RbAu (rubidium auride) (space group Pm-3m, No. 221), (110) surface, 14.8 Å film by TPSS -> ionization potential 3.5 eV
scheelite-type bismuth arsenate(001) surface, 5.8 Å film by PBE+D3 -> ionization potential 6.8 eV
SrCaTe2 (space group P4/mmm), (110) surface, 16.2 Å film by HSE06@PBE -> ionization potential 5.0 eV
Ti2SnN3Br (space group P4/mmm), (110) surface, 4.3 Å film by GGA-PBEsol -> ionization potential 5.3 eV
N₂SiSr(010) surface (space group P2₁/c, No. 14), 7.3 Å film by GGA-PBEsol -> ionization potential 3.6 eV
Al₂AsInP₂(010) surface (space group Imm2, No. 44), 12.0 Å film by r2SCAN+D3(BJ) -> ionization potential 5.5 eV
Sn4SeS3 (space group Pm), sheet, 1 layer by GGA-PBE (remark: doubtful) -> ionization potential 4.2 eV
rock-salt magnesium telluride(001) surface, 17.9 Å film by DFT-LDA -> ionization potential 5.1 eV
Al₂O₃ (aluminum oxide) (space group R-3, No. 148), (11-20) surface, 4.8 Å film by r2SCAN+D4 -> ionization potential 7.3 eV
ordered Mg₀.₅Cd₀.₅S(11-20) surface (space group P3m1, No. 156), 6.1 Å film by GGA-PBEsol -> ionization potential 6.2 eV
silver iodide-IV, 2D slab, 1 layer by r2SCAN+rVV10 -> ionization potential 5.9 eV
CdO (cadmium oxide), (001)-oriented slab, about 12 Å thick, with Mg for the outermost Cd by revPBE -> ionization potential 4.8 eV
Ge₃SeSn₂Te₄(010) surface (space group Cm, No. 8), 8.5 Å film by GGA-PBE (remark: doubtful: the k-mesh, or the interpolation on it, may be too coarse) -> ionization potential 4.5 eV
Ca2PI (space group R-3m), (11-20) surface, 8.6 Å film by AM05 -> ionization potential 3.4 eV
ordered Sn₀.₂₅Si₀.₇₅(11-20) surface (space group P3m1, No. 156), 4.0 Å film, hydrogen-capped by LAK -> ionization potential 5.7 eV
alpha-tin monosulfide (space group Pnma, No. 62), 2D slab, 5 layers by r²SCAN -> ionization potential 4.5 eV [experiment: SnS (Pnma): ionisation energy 4.71 eV (single crystal, 300 K, XPS)]
wurtzite gallium nitride(10-10) surface (space group P6₃mc, No. 186), 11.2 Å film by GGA-PBE -> ionization potential 5.7 eV [experiment: GaN (P63mc): ionisation energy 7.5 eV (p-type; sum of electron affinity and band gap)]
AlB3N2P2 (space group Cm), sheet, 2 layers by r2SCAN+D3(BJ) (remark: doubtful) -> ionization potential 5.5 eV
SnPt3S8 (space group P-3m1), sheet, 1 layer by HSE -> ionization potential 6.9 eV
ordered Sc₀.₅Al₀.₅N(11-20) surface (space group R-3m, No. 166), 4.5 Å film by GGA-PBEsol -> ionization potential 3.6 eV
AlIn₂N₄Sc(010) surface (space group Cm, No. 8), 6.9 Å film by GGA-PBE -> ionization potential 4.9 eV
GaAs, (110) film, about 8 Å thick by r²SCAN -> ionization potential 5.3 eV
GaInSSe (space group R3m, No. 160), 2D slab, 3 layers by HSE06@PBE (remark: doubtful) -> ionization potential 6.5 eV
Mg₂O₃Zn(010) surface (space group Immm, No. 71), 8.5 Å film by GGA-PBE -> ionization potential 5.0 eV